low-density amorphous InGaZnO4 (5.53 g/cm³), O atom (neighbours Ga at 1.82 Å (which has 4 O), In at 2.13 Å (3 O), In at 2.20 Å (6 O); 2.95 Å from the defect) at an O vacancy holding one H (charge -1; as H on metal; the missing O was bonded to 2 In and 1 Zn; nearest metals Zn at 1.7 Å, In at 1.7 Å, In at 2.3 Å, Zn at 3.2 Å and In at 3.3 Å); HSE06 on r2SCAN geometries (remark: such values missed their lab check; a learned potential made the glass; metals trap two of the electrons, and in HSE06 such forms are almost never as stable as charge +1); quadrupole coupling C_Q of ¹⁷O 5.83 MHz; field-gradient asymmetry η 0.32
amorphous In-Ga-Zn oxide (In:Ga:Zn = 5:1:6), O atom (bonded to 4 Zn; 3.14 Å from the defect) at interstitial H (charge +1; as a hydroxyl; nearest metals Zn at 2.4 Å, Zn at 2.4 Å, In at 2.5 Å, Zn at 2.8 Å and In at 2.9 Å); DFT-r2SCAN (remark: such values missed their lab check; a learned potential made the glass; the sign means little, as η is near 1); quadrupole coupling C_Q of ¹⁷O 2.28 MHz; field-gradient asymmetry η 0.92
amorphous In-Ga mixed oxide with a molar In-to-Ga ratio of 1:1, O atom (bonded to 1 In and 2 Ga at 1.85 to 2.05 Å), defect-free quenched configuration #1; DFT-r2SCAN (remark: such values missed their lab check; a learned potential made the glass); quadrupole coupling C_Q of ¹⁷O 5.74 MHz; field-gradient asymmetry η 0.26
In-Ga-Zn oxide (amorphous, 10:1:1 metal atomic ratio), O atom (bonded to 4 In; 2.99 Å from the defect) at an O vacancy holding two H (charge 0; as two H on metals; the missing O was bonded to 3 In and 1 Zn; nearest metals In at 2.1 Å, In at 2.2 Å, Zn at 2.3 Å, In at 3.1 Å and In at 3.2 Å); HSE06 on r2SCAN geometries (remark: such values missed their lab check; a learned potential made the glass); quadrupole coupling C_Q of ¹⁷O -2.88 MHz
amorphous In-Ga mixed oxide with a molar In-to-Ga ratio of 3:1, O atom (of a hydroxyl; neighbours Ga at 1.93 Å (which has 4 O), In at 2.23 Å (6 O); H at 0.980 Å; 0.98 Å from the defect) at interstitial H (charge +1; as a hydroxyl; nearest metals Ga at 2.5 Å, In at 2.7 Å, Ga at 2.9 Å, Ga at 3.2 Å and In at 3.2 Å); LAK on r2SCAN geometries (remark: such values missed their lab check; a learned potential made the glass; the sign means little, as η is near 1); quadrupole coupling C_Q of ¹⁷O -6.00 MHz; field-gradient asymmetry η 0.95
amorphous In-Zn mixed oxide with a molar In-to-Zn ratio of 5:1, O atom (bonded to 2 In and 2 Zn at 1.98 to 2.17 Å), defect-free quenched configuration #1; DFT-r2SCAN (remark: such values missed their lab check; a learned potential made the glass); quadrupole coupling C_Q of ¹⁷O -2.27 MHz; field-gradient asymmetry η 0.84
amorphous Ga-Zn mixed oxide with a molar Ga-to-Zn ratio of 5:1, O atom (bonded to 2 Ga and 2 Zn; 3.25 Å from the defect) at interstitial H (charge +1; as a hydroxyl; nearest metals Ga at 2.5 Å, Zn at 2.6 Å, Ga at 2.8 Å, Ga at 3.4 Å and Zn at 3.5 Å); DFT-r2SCAN (remark: such values missed their lab check; a learned potential made the glass; includes a lasting rearrangement of the glass); quadrupole coupling C_Q of ¹⁷O 2.30 MHz; field-gradient asymmetry η 0.62
In-Ga-Zn oxide (amorphous, 1:1:2 metal atomic ratio), O atom (neighbours Ga at 1.88 Å (which has 5 O), In at 2.04 Å (5 O), In at 2.18 Å (4 O); 3.87 Å from the defect) at an O vacancy holding one H (charge -1; as H on metal; the missing O was bonded to 1 In, 1 Ga and 2 Zn; nearest metals In at 1.7 Å, In at 2.1 Å, Zn at 2.2 Å, Ga at 2.7 Å and Zn at 3.2 Å); DFT-r2SCAN (remark: such values missed their lab check; a learned potential made the glass; metals trap two of the electrons, and in HSE06 such forms are almost never as stable as charge +1; includes a lasting rearrangement of the glass); quadrupole coupling C_Q of ¹⁷O 3.45 MHz; field-gradient asymmetry η 0.57
In-Ga-Zn oxide (amorphous, 1:2:1 metal atomic ratio), O atom (neighbours Ga at 1.92 Å (which has 4 O), Zn at 1.99 Å (4 O), Ga at 2.06 Å (3 O), In at 2.39 Å (6 O); 3.6 Å from the defect) at an O vacancy (charge 0; the missing O was bonded to 3 Ga; nearest metals Ga at 1.6 Å, Ga at 1.8 Å, Ga at 2.4 Å, Zn at 2.7 Å and Ga at 3.5 Å); HSE06 on r2SCAN geometries (remark: such values missed their lab check; a learned potential made the glass); quadrupole coupling C_Q of ¹⁷O -2.71 MHz; field-gradient asymmetry η 0.18